First-principles data

1. NbWC2 in Imm2: BEEF-vdW (remark: doubtful: it includes the strain energy of another functional's geometry) energy of mixing from WC and NbC in the P-6m2 structure 8.601 meV/atom
2. Nb3WC4 in Fmm2: BEEF-vdW (remark: doubtful: it includes the strain energy of another functional's geometry) energy of mixing from WC and NbC in the P-6m2 structure 8.253 meV/atom